rev-vdW-DF2//r2SCAN+rVV10 run on GaN(0001), with three F for every four top Ga atoms, after adsorbing 3.8 HF per nm², reaction HF(g) → HF(surface, split or whole), 1.05 nm² cell (remark: not checked against measurements; a rebuilt layer, which a real surface needn't reach; the polar slab has an unscreened field) finished: avg. reaction energy, zero to current coverage = -1.39 eV, interval-averaged reaction energy (coverage from 1.9/nm² to the current coverage) = -1.38 eV
ωB97M-V//ωB97X-D3(BJ) run on gas-phase dissociative ionization e⁻ + Hf(SiH3)(NMe2)3 → Hf(SiH3)(NMe2)2 + NMe2⁺ (rearranged) + 2 e⁻ (remark: not checked against measurements) finished: Eth (thermochemical, 0 K) = 10.18 eV
harmonic transition-state theory on r2SCAN+rVV10//rev-vdW-DF2 run on CH3OH* → CH2OH* + H* on Mo(321) already carrying 9.0 × 10¹⁴ CO/cm², slab area 1.11 × 10⁻¹⁴ cm² per cell (remark: the same calculation in rev-vdW-DF2 missed its lab check on clean surfaces' barriers; the layer has a lower arrangement that the search missed; the search may have missed a lower arrangement of the layer) finished: log10 k_fwd (s⁻¹) at 200 °C = 0.5, log10 k_fwd (s⁻¹) at 300 °C = 2.5, log10 k_fwd (s⁻¹) at 400 °C = 4.0
harmonic transition-state theory on RPBE//rev-vdW-DF2 run on reaction Ti(NH3)Cp2* → Ti(NH2)Cp2* + H* on N/Ti-terminated TiN(100) (remark: the barrier may be far too high, as the path may not begin at the reactant's lowest pose) finished: log10 k_fwd (s⁻¹) at 200 °C = 6.1, log10 k_fwd (s⁻¹) at 300 °C = 7.2, log10 k_fwd (s⁻¹) at 400 °C = 8.0, log10 of the reverse rate constant in s⁻¹ at 300 °C, per site at unit coverages = 0.8